Computed values

Q: What does MS0 give for ReNbTaZrS8 (space group Cm) (remark: doubtful: it includes the strain energy of another functional's geometry)?
A: The formation enthalpy is -0.98 eV/atom.

Q: What does OFR2 give for barium silicide (BaSi2) (space group P6/mmm)?
A: The D(E) averaged from about 0.2 eV below to about 0.2 eV above E_F is 0.617 states/eV per atom and the average Fermi velocity is 5.446 10⁵ m/s.

Task: estimate the PBEsol result for HgZnMg2Se4 (space group Cm) (ε = +2% along [100], all other strain components zero).
Answer: E_strained − E_unstrained 2.604 meV/atom and uniaxial tensile stress (negative in compression) 1.670 GPa

Task: estimate the TM result for AlSbSe (space group P21/m).
Answer: m_e* 0.61 m_0

Task: estimate the BEEF-vdW result for Pt10SnPb (space group Pmmm).
Answer: formation enthalpy -0.12 eV/atom

Task: estimate the r2SCAN result for Ta2Ru (space group C2/m) (-1.2% uniaxial strain along [100]).
Answer: D(E) averaged from about 0.2 eV below to about 0.2 eV above E_F 0.655 states/eV per atom, E_strained − E_unstrained 1.502 meV/atom and uniaxial tensile stress (negative in compression) -2.363 GPa

Q: What does r²SCAN+D3(BJ) give for CuZnScO3 (space group P3m1) (remark: doubtful)?
A: The directionally averaged hole effective mass (harmonic mean) is 6.331 m_0.

Q: What does r2SCAN give for AgCo6Ni (space group P4/mmm)?
A: The D(E) averaged from about 0.2 eV below to about 0.2 eV above E_F is 0.703 states/eV per atom, the electron spin polarization in an energy window around E_F is -65.66 % and the largest atomic spin magnetic moment is 2.030 Bohr magnetons.

Task: estimate the PBEsol result for Rb2UBr6 (space group Fm-3m).
Answer: lattice constant a 10.85 Å, theoretical density 4.622 g/cm³ and average distance from each atom to its closest neighbor 2.987 Å

Task: estimate the r2SCAN result for NbSc2SbO8 (space group Cmmm) (same cell size and shape as Sc2BiSbO8).
Answer: bulk modulus B 163 GPa

Q: What does r2SCAN give for Pb2CN2Cl2 (space group C2/m)?
A: The directionally averaged hole effective mass (harmonic mean) is 0.650 m_0, the Hill-averaged shear modulus G_H is 15.04 GPa, the Hill Young's modulus E_H is 40.08 GPa, the polycrystalline Poisson's ratio ν (Hill average) is 0.332 and the speed of sound (longitudinal, polycrystalline) is 3.213 km/s.

Task: estimate the PET-OMAD-S (machine-learned potential) result for TlCs2I3 (space group Immm).
Answer: bulk modulus B 11 GPa

Task: estimate the rVV10 result for C4H6N4O3S2 (space group P-1) (2 GPa) (remark: doubtful: the cell isn't fully relaxed).
Answer: m_e* 2.47 m_0

Task: estimate the PET-OMat-S+D3(BJ) (machine-learned potential) result for Al2PAs (space group R-3m).
Answer: cell volume per atom 22.2 Å^3/atom

Q: What does PBEsol give for MnAg2 (space group C2/m) (+1.5% biaxial strain in the (010) plane)?
A: The magnetization M is 0.00 μ_B/atom.

Q: What does EAM (force field) give for CuFe2Zr3 (space group Cmmm)?
A: The bulk modulus B is 135 GPa.